Simulation summary

α-cristobalite SiO₂(101) surface with 4.9 single silanol groups per nm², band of the antisymmetric N-C stretch of CH3 bonded to N (mixed with the rock of CH3 bonded to N; the 2nd highest in wavenumber of 3 such; one mode per cell) at the reacting site after the step Hf-O-H* + SiH(NMe2)3 → Hf-O-SiH(NMe2)2* + HNMe2 (earlier: HfCl4 binds at O-H and loses Cl as HCl, then H2O replaces the grafted group's Cl with OH, releasing HCl (three times)), 1.6 nm² cell; rev-vdW-DF2 (remark: not checked against measurements; the product may have lower forms); integrated IR absorption intensity per cell, polarised along the surface normal: 13 km/mol
amorphous Si₃N₄ with 4.3 NH₂/nm² and 4.3 NH/nm², band of the antisymmetric N-H stretch of NH2 bonded to Si (the higher in wavenumber of 2 such; one mode per cell) at the reacting site after the step N-H* + SiMe3(NMe2) → N-SiMe3* + HNMe2, 1.2 nm² cell; GGA-PBEsol (remark: not checked against measurements; one small patch, and a learned potential made the glass; the product may have lower forms); integrated IR absorption intensity per cell, polarised along the surface normal: 4.0 km/mol
clean Si(001)-2×1, band of the bend of SiH bonded to B, two Si and Sn (2 modes per cell) at the reacting site after the step BH3(g) → BH2* + H* (at the two atoms of one dimer (bare Si and bare Sn)), 2.4 nm² cell; rev-vdW-DF2 (remark: not checked against measurements; the product may have lower forms); integrated IR absorption intensity per cell, polarised along the surface normal: 0.7 km/mol